La₃SnO₂ (space group I4/mmm), hydrogen substituting for oxygen (H_{O}), on 1 of 10 sublattice sites; r2SCAN+D3(BJ); electronic density of states near the Fermi level (within about 0.4 eV) 0.454 states/eV per atom
Fr2KAlCl6 (space group Fm-3m); PET-MAD-S 1.6 (machine-learned potential); bulk modulus 23 GPa
A15 Mo₃Pt, nickel substituting for molybdenum (Ni_{Mo}), on 1 of 24 sublattice sites; PET-OMat-S (machine-learned potential); substitution energy 0.5 eV
Fe₄Al₃ (space group I4/mmm); DFT-PBEsol; electronic density of states near the Fermi level (within about 0.2 eV) 0.681 states/eV per atom; near-EF spin polarization -20.27 %; Hill shear modulus 68.91 GPa; isotropic Young's modulus in the Voigt–Reuss–Hill (VRH) scheme 176.3 GPa; elastic tensor component C11 168.1 GPa; elastic tensor component C12 95.86 GPa
Ti3Zn2O (space group P4132), (001) surface, 8.4 Å film; DFT-r2SCAN; workfunction 3.7 eV
Ta3Nb2W5 (space group P2/m); DFT-HSE06 (remark: doubtful); electronic density of states near the Fermi level (within about 0.2 eV) 0.614 states/eV per atom
chalcopyrite copper gallium telluride, germanium substituting for gallium (Ge_{Ga}), on 1 of 8 sublattice sites; DFT-HSE06 (remark: doubtful: it includes the strain energy of another functional's geometry); substitution energy 1.7 eV
K₂LiScCl₆ (space group I4/m), (1 0 0) facet, 10.3 Å thick; HISS; EA 2.7 eV